DFT results

ZrNiGe (Pnma) | DFT-HSE06 | atomic volume 15.5 Å³ per atom
Rh2 W1 (Cmcm, orthorhombic) | DFT-PBEsol | atomic volume 14.1 Å³ per atom
Ag1 Al1 Cu1 Ga1 Se2 Te2 (P2, monoclinic), 2/2 superlattice | DFT-r2SCAN | atomic volume 26.0 Å³ per atom
Ir3 Ni2 (R-3m, rhombohedral) | DFT-r2SCAN | atomic volume 13.0 Å³ per atom